DFT results

TASK on r²SCAN geometries gives thallium-doped SiGe (F-43m) with a dopant concentration of 7.3×10²⁰ atoms/cm³ (3.12% of the silicon replaced) (ordered alloy, periodic dopants in charge state q = 0, undoped lattice parameters from r2SCAN, w/o SOC) (remark: not checked against measurements) a valence band edge shift due to doping (lowest split component) of -0.793 eV, a spectral weight of the lowest sublevel of the split valence band edge of 14 %, a shift caused by doping in the second lowest of the levels split from the top of the valence band of 0.223 eV and a Bloch spectral weight of the second level of the split VBM in order of increasing energy of 84 %.
DFT-PBEsol gives lead-doped Hf0.5Zr0.5O2 in the polar Pca2_1 phase, Pb on 6.25% of cation sites with compensating V_O on 3.12% of O sites (no applied stress, one SQS realization with cell contents Hf15Zr15Pb2O62) (remark: not checked against measurements) a VRH bulk modulus of 183 GPa and an isotropic aggregate shear modulus, (GV + GR)/2 of 95 GPa.
transition-state theory on r²SCAN+rVV10 predicts that a single Ti adatom at a close-packed step on the Mo(110) surface (remark: this method missed its lab check on barriers; the slab's magnetism may be an artefact) has a step-edge diffusion hop rate per path along the lower side of the step at 25 °C of 38000 s⁻¹, a step-edge diffusion hop rate per path along the lower side of the step at 100 °C of 1.5e+06 s⁻¹, a step-edge diffusion hop rate per path along the lower side of the step at 250 °C of 9.3e+07 s⁻¹ and a step-edge diffusion hop rate per path along the lower side of the step at 400 °C of 9.4e+08 s⁻¹.
RPBE//r²SCAN+rVV10 predicts that an originally bare rutile-type TiO2(110) slab with 7.8 O nm⁻² removed and 2 F added in place of each (surface unit cell of 1.15 nm²) (remark: a rebuilt layer, which a real surface needn't reach; sensitive to the slab's thickness) has a change in vacuum level on surface modification, aligned to the potential in the slab interior of 1.41 eV.
DFT-HSE06 predicts that an O vacancy near the interface of nitrided SiO2 on the polar faces of 4H-SiC (1.5 Å into the amorphous SiO2 from interface 2, the C face, (000-1), of 4H-SiC against nitrided SiO2, at a site bonded to 2 Si) (remark: one site in one model; this method missed its lab check; includes rebonding) has a mass-weighted structural difference between the equilibrium geometries in charge states +2 and 0 of 10.0 amu^½ Å.
ωB97X-D3(BJ) predicts that the transition state of the gas-phase reaction Si(CH3)2(N(CH3)2)2 + SiH(OSiH3)3 → SiH(CH3)2(N(CH3)2) + Si(OSiH3)3(N(CH3)2) (singlet path; second reactant: a molecular model of a hydride; surface modeled: silica) has a length of the forming Si–N bond of 1.79 Å and a Mayer's bond order for the nascent silicon-nitrogen bond of 0.91.
HSE06-D3(BJ)//r²SCAN+rVV10 predicts that the reaction AsH3(g) → AsH2* + H* (dissociative adsorption) at the two atoms of one dimer (bare Si and bare Si) on Si0.75Ge0.25 (001) surface, 2×1 reconstruction, no adsorbates (surface cell area 2.41 nm²) (remark: r2SCAN+rVV10 missed its lab check on barriers; one random arrangement of the alloy) has an activation energy from the adsorbed state of 0.68 eV, an ETS relative to separated reactants of -0.49 eV and a reverse activation barrier Ea(rev) of 2.04 eV.
DFT-r2SCAN predicts that a vacancy of N in wurtzite AlN in P63mc (net spin 0 μB at charge +3 and 1 μB at charge +2) (remark: such barriers missed their lab check, and real ones can be far lower) has an Eb,p (classical, CC diagram, q = +2 before capture) of 0.19 eV and a ΔEb for h⁺ capture (Marcus), initial charge state +2 of 0.19 eV.
r²SCAN+rVV10//rev-vdW-DF2 predicts that CHCHCHCHCHCHCC* → CHCHCHCC* + CHCHCH* on Cu(111) (remark: the same calculation in rev-vdW-DF2 missed its lab check) has a transition-state energy relative to the adsorbed reactant of 1.51 eV.
DD-RSH-CAM predicts that Cl(O) in zircon (ZrSiO4) (remark: this method missed its lab check) has a (+/-) transition level above the valence band of 6.16 eV and a (+/-) transition level below the conduction band of 1.81 eV.
PBE0-D3(BJ)//ωB97X-D3(BJ) gives the ionizing collision of an electron with a free CH2SH molecule producing H2CS + H⁺ + 2e (parent molecule: sulfanylmethyl radical) (remark: not checked against measurements) a thermodynamic energy threshold E_thr at 0 K of 15.64 eV.
rev-vdW-DF2 gives a single Cl atom adsorbed on the bare (001) surface of W2N in the tetragonal β-Mo2N structure (remark: the surface is metastable, as it has a lower form) a shortest interatomic distance to W at the equilibrium adsorption site (lowest in energy) of 2.53 Å, a height h at the preferred adsorption site, above the top atom of the clean surface of 1.81 Å, a Bader charge at the preferred adsorption site of -0.60 e and an adatom local spin magnetic moment, magnitude, by Hirshfeld analysis at the energetically most favourable site of 0.00 μ_B.